Calculated properties

Q: What does DD-PBE0 on HSE06 geometries give for Sn_{Si}-C_{i} in diamond cubic Si (charge -1, spin 1/2, about Cs symmetry, nucleus: Si with 1 C at 1.79 Å, 2 Si at 2.31 Å and 1 Sn at 2.62 Å, 2.67 Å from the atom with the most spin) (remark: probably depends on the cell's size; the isotropic part lacks core polarization)?
A: The A_iso(²⁹Si) is -45.1 MHz and the anisotropic part b of the silicon-29 hyperfine interaction (where A∥ = a + 2b) is -1.51 MHz.